DFT results

compound  method  remark  E_v(CdZnTe2) - E_v(ZnSnSb2) [eV]  E_c(CdZnTe2) - E_c(ZnSnSb2) [eV]
CdZnTe2 (112) [zincblende (110)]/zinc tin antimonide (110) heterojunction, fit 2  r²SCAN+rVV10  not checked against measurements  -0.67  0.39